Calculated properties

Co2Au2In3Al3 (space group Pm), ε_biax = +2.4% in the (001) plane, all other strains zero
functional: r2SCAN
remark: doubtful
electronic density of states near the Fermi level (within about 0.2 eV): 0.335 states/eV per atom

TaWO4 (space group P-6m2), under biaxial strain of -0.75% in the (0001) plane
functional: optB86b-vdW
electronic density of states near the Fermi level (within about 0.2 eV): 0.502 states/eV per atom

tungsten diphosphide (space group I4/mmm)
functional: r2SCAN+rVV10
electronic density of states near the Fermi level (within about 0.2 eV): 0.507 states/eV per atom
average vF: 7.385 10⁵ m/s

InAl2 (space group I4/mmm), at 4 GPa
functional: r2SCAN
remark: doubtful
electronic density of states near the Fermi level (within about 0.2 eV): 0.342 states/eV per atom